First-principles data

1. Ba3Bi4O12 (Im-3m): r2SCAN+rVV10 E_f -1.81 eV atom⁻¹
2. ordered Cd0.2Zn0.8O (I-4): HSE06+D3 E_f -1.41 eV atom⁻¹
3. Bi2SiO5 (Cmc21): r2SCAN+rVV10 E_f -2.04 eV atom⁻¹
4. NaV4O8 (Cm): r2SCAN+U E_f -2.44 eV atom⁻¹
5. Ga3SeS3 (I-43m): r2SCAN meta-GGA E_f -0.56 eV atom⁻¹
6. Tl2BeGeTe4 (I-42m): r2SCAN meta-GGA E_f -0.29 eV atom⁻¹
7. LiSrGaN2 (C2/m): r2SCAN meta-GGA E_f -0.75 eV atom⁻¹
8. BaSr26O27 (Fm-3m): r2SCAN0 E_f -2.95 eV atom⁻¹
9. PN9S (P21/c): r2SCAN+rVV10 E_f 0.47 eV atom⁻¹
10. Co3OsO8 (Immm): r2SCAN meta-GGA E_f -1.21 eV atom⁻¹
11. VCu3Si8P12 (P1): r2SCAN meta-GGA E_f -0.24 eV atom⁻¹
12. Al27P26N (F-43m): B3LYP E_f -0.95 eV atom⁻¹
13. CaCrF4 (I4/mcm): DFT (PBEsol) E_f -3.06 eV atom⁻¹
14. Sr2TmBiO6 (P21/c): r2SCAN meta-GGA E_f -2.71 eV atom⁻¹
15. KTi3NbO9 (Pmn21): r2SCAN meta-GGA E_f -3.12 eV atom⁻¹
16. AgGa5Se4S4 (P-4): r2SCAN meta-GGA E_f -0.69 eV atom⁻¹
17. PbO (Pmn21): r2SCAN+rVV10 E_f -1.24 eV atom⁻¹ [expt.: PbO (α, tetragonal, P4/nmm): formation enthalpy -219 kJ/mol]
18. L10 NiPt: OFR2 E_f -0.10 eV atom⁻¹ [expt.: Pt0.5Ni0.5 (alloy, Fm-3m): formation enthalpy -9.264 kJ/mol (298 K, solid solution, from solid Pt and Ni)]
19. La11ScGa20O48 (F222): HSE06 hybrid DFT E_f -2.60 eV atom⁻¹
20. Sr2PdAl2 (Immm): r2SCAN meta-GGA E_f -0.45 eV atom⁻¹
21. CsPtGe (Cmce): r2SCAN meta-GGA E_f -0.47 eV atom⁻¹
22. Gd4SiS3 (I4/mmm): r2SCAN meta-GGA E_f -1.96 eV atom⁻¹
23. Cu2HgSnSe2S2 (C2): HSE06 hybrid DFT E_f -0.40 eV atom⁻¹
24. Hg8Cd15NbSe16S8 (P1): r2SCAN+rVV10 E_f -0.53 eV atom⁻¹
25. MnZn (Fd-3m): r2SCAN meta-GGA E_f -0.10 eV atom⁻¹
26. Cu8Ge8O7N8S (Cm): r2SCANh E_f -0.57 eV atom⁻¹
27. WTe2 (Pmn21), no spin: r2SCAN+D4 E_f -0.12 eV atom⁻¹ [expt.: WTe2 (Pmn21): formation enthalpy -38 kJ/mol, or -0.131 eV/atom (single crystal, 298.15 K, fluorine combustion calorimetry)]
28. melilite-type Y2Be2SiO7: DFT-LDA E_f -3.54 eV atom⁻¹
29. CuSbS3 (R-3): HSE06 hybrid DFT E_f -0.20 eV atom⁻¹
30. TeSe3O (P1): r2SCAN+rVV10 E_f -0.23 eV atom⁻¹
31. Zr2GeAsTe2 (P-4m2): r2SCAN+D4 E_f -0.97 eV atom⁻¹
32. ZrTi7V16O56 (R-3): r2SCAN meta-GGA E_f -2.77 eV atom⁻¹